formula  symmetry  functional  elastic shear modulus [GPa]  Young's modulus E [GPa]  Poisson's ratio  ρ_calc [g/cc]  incompressibility K [GPa]  Ranganathan–Ostoja-Starzewski anisotropy index
Hf2MnCo intermetallic  No. 225  DFT-r2SCAN  86.5  221  0.27  12.6  163  0.19